Simulation summary

Within PBEsol, Co3 Mn5 Nb3 Zn1 (P3m1) (+1.5% uniaxial strain along [0001]) is found to have a mean transverse strain of -0.446 %.